Computed values

## CaLuS2 (P63/mmc)
PET-OMAD-S (machine-learned potential) results
formation energy from the elements: -1.93 eV/atom

## Ag3Cd2BiO6 (C2/m), -3% (010) biaxial strain
DFT-PBEsol results
lowest zone-center optical phonon frequency (negative if imaginary): 28.80 cm-1